Computed values

Crystal, System, Method, Remark, Quadrupole coupling C_Q of ¹⁷O [MHz]
amorphous InGaZnO4 of low density (5.24 g/cm³), "O atom (bonded to 4 In and 1 Zn; to 4 In without the defect; 2.81 Å from the defect) at an O vacancy holding one H (charge -1; as H on metal; the missing O was bonded to 1 In and 2 Zn; nearest metals Zn at 1.9 Å, In at 2.4 Å, Zn at 2.8 Å, Ga at 3.2 Å and Ga at 3.4 Å)", LAK on r2SCAN geometries, "such values missed their lab check; a learned potential made the glass; metals trap two of the electrons, and in HSE06 such forms are almost never as stable as charge +1", 1.07